Formula & Symmetry & System & Method & Remark & E$_{vac}$ − E$_{CBM}$ [eV] \\
\hline
zinc-blende cadmium monoxide(1 1 0) slab & - & d$_{slab}$ = 3.5 Å & DFT-HSE06 & - & 4.3 \\
Cd$_3$HgTe$_4$(0 1 0) slab & #8 & d$_{slab}$ = 4.6 Å & DFT (LDA) & - & 3.4 \\
GaAl$_3$As$_3$Sb(0 1 0) slab & #8 & d$_{slab}$ = 10.2 Å & PBE0@PBE & - & 3.9 \\
PbCdSSe & R3m & (11-20) surface, 8.3 Å film & r2SCAN+rVV10 & - & 3.5 \\
WTe2 & - & sheet, under +2% of biaxial strain in its plane & DFT-PBE & - & 3.7 \\
WSeTe & - & two-dimensional (2D) nanosheet & DFT-PBE & - & 3.3 \\
MoSeTe & P63mc & sheet, 1 layer & HSE06@PBE & doubtful & 3.8 \\
BiCuSeO & P4/nmm & (100) surface, 4.0 Å film & DFT-PBEsol & - & 3.4 \\
orthorhombic antiperovskite Ca$_3$NAs(0 0 1) slab & - & d$_{slab}$ = 13.3 Å & PBE+D3(BJ) & - & 1.5 \\
CsSbO$_2$(0 0 1) slab & #15 & d$_{slab}$ = 9.4 Å & BLYP+D3 & - & 1.6 \\
HfTiS$_4$ & #10 & two-dimensional (2D) nanosheet, thickness 1 layer & PBE+D3(BJ) & - & 5.6 \\
YAlO3 & R-3c & (11-20) surface, 10.6 Å film & RPBE & - & 2.2 \\